First-principles data

Crystal, Space group, Case, Theory, Result
RuRhSi2, Cm, 99Ru Mössbauer spectrum, DFT-r2SCAN, Ru Mössbauer shift δ (w.r.t. Ru metal) -0.44 mm/s; Mössbauer quadrupole coupling of ruthenium -0.38 mm/s; principal EFG component Vzz at the Ru site -4.90 ×10²¹ V/m²; Ru quadrupolar asymmetry parameter ηQ 0.44
IrNb2Ru, "P4/mmm, tetragonal", Ru-99 Mossbauer data, DFT-r2SCAN, Ru Mössbauer shift δ (w.r.t. Ru metal) -0.02 mm/s; Mössbauer quadrupole coupling of ruthenium 0.37 mm/s; principal EFG component Vzz at the Ru site 4.80 ×10²¹ V/m²; Ru quadrupolar asymmetry parameter ηQ 0.00
CaRuO4, I41/amd, 99Ru Mössbauer spectrum, DFT-r2SCAN, Ru Mössbauer shift δ (w.r.t. Ru metal) 0.47 mm/s; Mössbauer quadrupole coupling of ruthenium -0.45 mm/s; principal EFG component Vzz at the Ru site -5.77 ×10²¹ V/m²; Ru quadrupolar asymmetry parameter ηQ 0.00
AlOsRuTa, "F-43m, cubic", Ru-99 Mossbauer data, DFT-r2SCAN, Ru Mössbauer shift δ (w.r.t. Ru metal) -0.30 mm/s; Mössbauer quadrupole coupling of ruthenium 0.00 mm/s
O6Ra2RuY, "Fm-3m, cubic", Ru-99 Mossbauer data, DFT-r2SCAN, Ru Mössbauer shift δ (w.r.t. Ru metal) 0.04 mm/s; Mössbauer quadrupole coupling of ruthenium 0.00 mm/s; principal EFG component Vzz at the Ru site 0.031 ×10²¹ V/m²; Ru quadrupolar asymmetry parameter ηQ 0.00
Ag3F6Ru, "P2_1/c, monoclinic", Ru-99 Mossbauer data, DFT-r2SCAN, Ru Mössbauer shift δ (w.r.t. Ru metal) -0.78 mm/s; Mössbauer quadrupole coupling of ruthenium -1.68 mm/s; principal EFG component Vzz at the Ru site -21.6 ×10²¹ V/m²; Ru quadrupolar asymmetry parameter ηQ 0.02
La8Ru2Zn, "C2/m, monoclinic", Ru-99 Mossbauer data, DFT-r2SCAN, Ru Mössbauer shift δ (w.r.t. Ru metal) 0.15 mm/s; Mössbauer quadrupole coupling of ruthenium -1.69 mm/s; principal EFG component Vzz at the Ru site -21.8 ×10²¹ V/m²; Ru quadrupolar asymmetry parameter ηQ 0.15
Al4LaRu, "Pmma, orthorhombic", Ru-99 Mossbauer data, DFT-r2SCAN, Ru Mössbauer shift δ (w.r.t. Ru metal) -0.22 mm/s; Mössbauer quadrupole coupling of ruthenium -0.22 mm/s; principal EFG component Vzz at the Ru site -2.90 ×10²¹ V/m²; Ru quadrupolar asymmetry parameter ηQ 0.55